Computed values

## tetragonal Sr$_{2}$SnNbO$_{6}$ (space group P4/mmm)
SevenNet-l3i5 (machine-learned potential) results
remark: without LO-TO splitting
highest phonon wavenumber at q = 0 (without LO–TO splitting): 662 cm⁻¹

## NbSF2 (space group P4/mmm)
MS2 results
volume per atom: 19 Å³ per atom